Calculated properties

According to GW (G0W0@r²SCAN), ordered Cs₀.₇₅K₀.₂₅HO (space group P1, #1) has a calculated band gap E_g of 6.10 eV.
According to mBEEF, Cs₂KAg₃C₆ (space group C2/m, #12) has a harmonic average of the effective mass of holes over crystal directions of 1.058 mₑ and a ΔE_mix vs. P4/mmm CsAgC₂ and P4/mmm KAgC₂ of 11.85 meV atom⁻¹.
At the DD-PBE0 level, Mg₂HfO₄ (space group Fd3̄m, #227) (at 16 GPa) shows a calculated band gap E_g of 7.56 eV.
At the PBEsol level, AgBi3O6 (space group P2/m) shows a polycrystalline transverse sound velocity of 1.850 km/s and a Θ_D (elastic) of 250.4 K.
At the PBEsol level, ScCu2Al (space group Fm-3m) shows a near-Fermi-level density of states (DOS, window half-width ≈ 0.2 eV) of 0.397 states/eV per atom, a mean Fermi velocity ⟨v_F⟩ of 5.653 10⁵ m/s, an isotropically averaged Drude plasma energy of 5.093 eV and a directionally averaged resistivity–mean free path product of 12.11 10⁻¹⁶ Ω m².
At the optPBE-vdW level, Zn₂Sn₂AsBiSb₂ (space group C2, #5) shows a near-Fermi-level density of states (DOS, window half-width ≈ 0.2 eV) of 0.051 states/eV per atom.
At the N12 level, pyrite-type SnO2 (space group Pa-3) (+1% uniaxial strain along [111], other dimensions held) (remark: without LO-TO splitting) shows a highest-frequency Γ mode without LO–TO splitting of 631 cm⁻¹. Experiment gives unstrained SnO2 (rutile, P42/mnm) a highest zone-centre phonon of 776 cm⁻¹ (single crystal, B2g, Raman).
According to PBEsol+DMFT, MnNi₇ (space group Fm3̄m, #225) has a largest paramagnetic-state d-shell local moment at long times of 3.580 μ_B and a largest unscreened (instantaneous) d-shell local moment of 3.730 μ_B.
At the rVV10 level, SOBr2 (space group P21/m) shows a G_VRH of 7.33 GPa, an isotropic Young's modulus in the Voigt–Reuss–Hill (VRH) scheme of 18.34 GPa and a Hill-averaged Poisson ratio of 0.251.
At the N12 level, RhTeS₂ (space group C2/m, #12) (remark: without LO-TO splitting) shows a highest-frequency Γ mode without LO–TO splitting of 356 cm⁻¹.
According to PET-OMat-S (machine-learned potential), Mg₂HgZn₃S₆ (space group P3m1, #156) has a lowest ω_opt(Γ) (< 0 if imaginary) of 28.20 cm⁻¹, an average lattice thermal conductivity at room temperature of 3.494 W/m·K, a lattice thermal conductivity perpendicular to the c axis at room temperature of 4.560 W/m·K, a κ_L,c(300 K) of 1.363 W/m·K and a κ_l,avg (300 K, no isotope scattering) of 3.620 W/m·K.
At the PBEsol level, calcium nitride fluoride (space group Fd3̄m, #227) shows a G_VRH of 47.82 GPa, an isotropic Young's modulus in the Voigt–Reuss–Hill (VRH) scheme of 118.3 GPa, an elastic stiffness constant C11 of 124.4 GPa, an elastic stiffness constant C12 of 50.38 GPa, an elastic stiffness constant C44 of 56.77 GPa and an ω_max(Γ) of the simulation cell of 524.7 cm⁻¹.
At the AM05 level, TiRuW₂N₄ (space group Amm2, #38) shows an atomic volume of 9.8 Å³/atom.
According to CAM-B3LYP, LaFeF₆ (space group Fm3̄m, #225) (+1.6% biaxial strain in the (110) plane, other dimensions held) has a maximum local spin moment of 4.301 μ_B, a strain energy per atom of 5.506 meV atom⁻¹ and a mean biaxial stress (tension positive) of 2.726 GPa.
At the HISS+SOC level, SrNiGe₂ (space group R3̄m, #166) shows a near-Fermi-level density of states (DOS, window half-width ≈ 0.2 eV) of 0.242 states/eV per atom and a mean Fermi velocity ⟨v_F⟩ of 8.623 10⁵ m/s.
According to LDA, AgAl2S3I (space group Cm) (remark: doubtful: it includes the strain energy of another functional's geometry) has a formation energy from the elements of -0.91 eV/atom.
At the r²SCAN level, Tl₂HSBr (space group P2₁/m, #11) (-1% uniaxial strain along [100]) shows a maximum first-shell Tl–neighbour separation r_max of 3.691 Å.
At the PBEsol level, Ca₃Ag₂Si (space group P4/mmm, #123) (on the lattice of Ca3Ag2Ga) shows a (ρλ)_c of 25.44 10⁻¹⁶ Ω m².
According to r²SCAN, lanthanum sulfide chloride (space group Pnma, #62) (remark: without LO-TO splitting) has a highest-frequency Γ mode without LO–TO splitting of 266 cm⁻¹.
At the PET-MAD-S 1.6 (machine-learned potential) level, WV2C3 (space group Cm) shows a G_VRH of 227.6 GPa, an isotropic Young's modulus in the Voigt–Reuss–Hill (VRH) scheme of 534.4 GPa, a Hill-averaged Poisson ratio of 0.174, an isotropic aggregate V_P of 7.893 km/s, a polycrystalline transverse sound velocity of 4.959 km/s and a Θ_D (elastic) of 764.2 K.
According to PET-MAD-S 1.6 (machine-learned potential), Cu₆SnTeSe₄S₄ (space group Imm2, #44) has a formation energy from the elements of -0.17 eV/atom.
According to HSE12s, TaNiIr₂ (space group I4̄m2, #119) has a lowest ω_opt(Γ) (< 0 if imaginary) of 68.06 cm⁻¹.
At the PBEsol level, PbGaAlO₄ (space group P4/nbm, #125) shows a lowest ω_opt(Γ) (< 0 if imaginary) of -47.59 cm⁻¹, a mean electronic dielectric constant ε_∞ of 4.306, an orientationally averaged refractive index in the long-wavelength limit of 2.075 and a n_e − n_o of -0.149.
According to LDA, La3Cd (space group Pm-3m) has a formation energy from the elements of -0.15 eV/atom.